DFT results

At the r2SCAN level, an O atom (bonded to 2 In and 1 Ga; 2.85 Å from the defect) at an O vacancy holding one H (charge +1; as H on metal; the missing O was bonded to 1 In and 3 Ga; nearest metals Ga at 2.0 Å, Ga at 2.3 Å, Ga at 2.4 Å, In at 2.5 Å and Ga at 3.7 Å) in amorphous InGaZnO₄ (remark: not checked against measurements; a learned potential made the glass; without the cell's charged background, about 0.2 eV higher per unit of positive charge; with the core hole its sign may differ) shows an initial-state ΔBE(O 1s) vs. the O mean in the defect-free film of -0.11 eV and an O 1s BE shift (initial state only, same atom, defective minus pristine) of 0.04 eV.